Calculated properties

1. spinel MgV2O4, Re_Mg, 1 in 4: DFT-HSE06 (remark: not the ground state) net spin moment of the cell 17 μB, largest spin moment on one atom 2.252 μB
2. triclinic LiMnAsO5 [No. 2], As_Mn^0 (site 1 of 2), 32-atom cell: DFT-r2SCAN net spin moment of the cell 4 μB, largest spin moment on one atom 3.216 μB
3. monoclinic SrCuMnSe3 [No. 11], Mn_Cu^0, 24-atom cell: HSEsol net spin moment of the cell 22 μB, largest spin moment on one atom 4.420 μB
4. bromellite (beryllium oxide), Rh_Be, 1 in 18: DFT-r2SCAN net spin moment of the cell 3 μB
5. CdAt2 [R-3m], neutral Cd vacancy (site 1 of 2), 24-atom cell: r2SCAN+D3(BJ) net spin moment of the cell 2 μB, largest spin moment on one atom 0.231 μB
6. rhombohedral BaSrSe2O6 [No. 148], H_i^0, 30-atom cell: DFT-PBEsol net spin moment of the cell 1 μB
7. orthorhombic B3N2P [No. 21], V_P^0, 72-atom cell: DFT-r2SCAN net spin moment of the cell 1 μB, largest spin moment on one atom 0.137 μB
8. K6CuSi2O8 [P-1], S substituting for O (site 3 of 4), 4.17% S: DFT-r2SCAN net spin moment of the cell 3 μB, largest spin moment on one atom 0.608 μB